Simulation summary

We ran r2SCAN on N occupying the oxygen site in underdense a-InGaZnO4 (ρ = 5.24 g cm⁻³) (on a host O site, original nearest neighbours Zn (1.86 Å), Zn (1.89 Å) and In (2.05 Å)) (remark: a learned potential made the glass; not checked against measurements, and a related check on crystals missed; a single hole may be bound too weakly; one site in one model) and found that its effective correlation energy U_eff is 0.80 eV.
We ran HSE06 on a C dangling bond (backed by three Si) near the interface of nitrided SiO2 on 4H-SiC(11-20) (interface 2, depth 0.8 Å on the 4H-SiC side) (remark: one site in one model; this method failed its lab check) and found that its effective correlation energy U for defect charge q = 0 is 2.10 eV.